Calculated properties

CoPt2Ni4 in R3m, (11-20) surface, 6.5 Å film / EAM (force field) / γ_surf: 2.34 J m⁻²